Simulation summary

compound  system  functional  remark  binding energy Eb of the silicon 2p3/2 level with respect to the vacuum level of the surface without adsorbates (calibrated to one measured line) [eV]  Si 2p3/2 binding energy shift relative to the substrate peak [eV]  Si 2p3/2 CLS in the initial-state approximation, relative to the substrate peak [eV]  final-state contribution to the Si 2p3/2 core-level shift relative to the substrate peak [eV]
clean Si(111)-(2×2) adatom–rest-atom surface  Si atom (in C3H9Si; bonded to 3 C, and to Si of the surface) of reacted SiMe3Cl (split into C3H9Si (on Si) and Cl (on Si)), adsorbate coverage of 0.65 per nm²  r2SCAN ΔSCF on r2SCAN+rVV10 geometries  its lab check passed, but had no case like this; the real surface's full reconstruction is left out; other products may be lower  104.61  0.53  -0.52  1.05